Computed values

At the DFT-LDA level, HgPbSe$_2$ (space group #160) shows a calculated bandgap of 0.69 eV.
At the PBEsol+D3 level, Zn2OCl2 (space group P-3m1) shows a single-crystal elastic constant C13 of 18.75 GPa, a single-crystal elastic constant C33 of 51.85 GPa, a single-crystal elastic constant C44 of 10.99 GPa and a ν (Hill average) of 0.345.
At the TM level, Ti$_6$CSb (space group #148) shows a calculated bandgap of 0.00 eV.
According to DFT-LDA, SrBiSbSnO6 (space group R3) has an average ε$_∞$ of 5.615, a static refractive index n(0) averaged over directions of 2.369 and a birefringence (n$_e$ − n$_o$) of -0.100.
According to HSE, SnAu$_2$Ba$_2$ (space group #71) (+3% biaxial strain in the (100) plane) has a calculated bandgap of 0.00 eV.
According to HSE, ScZrFeCo (space group P4mm) has a cell volume per atom of 15.4 Å³/atom.
According to EAM (force field), Zr2CuAl2 (space group P4/mbm) (remark: doubtful: the cell is unstable against strain in DFT) has a single-crystal elastic constant C11 of 56.18 GPa, a single-crystal elastic constant C12 of 179.9 GPa, a single-crystal elastic constant C13 of 82.96 GPa, a single-crystal elastic constant C33 of 126.5 GPa and a single-crystal elastic constant C44 of 26.72 GPa.
At the HSE level, AgK$_2$RbO$_2$ (space group #139) shows a formation energy from the elements of -0.90 eV/atom.
According to rSCAN, ordered Sc$_{0.5}$In$_{0.5}$N (space group #115) has a mixing enthalpy with respect to F$\bar{4}$3m InN and F$\bar{4}$3m ScN of 1.738 meV per atom.
At the r²SCAN level, Cd$_2$AsCl (space group #122) shows a minimum optical phonon frequency ω$_{min}$ at the Γ point (imaginary modes negative) of 30.00 cm^-1.
At the HISS+SOC level, Bi$_2$Sr$_3$O$_8$ (space group #166) (on the lattice of Sr3V2O8) shows a calculated bandgap of 4.02 eV.
At the r²SCAN level, ZrNa$_2$Rb$_2$S$_3$Se (space group #1) shows a cell volume per atom of 35.7 Å³/atom.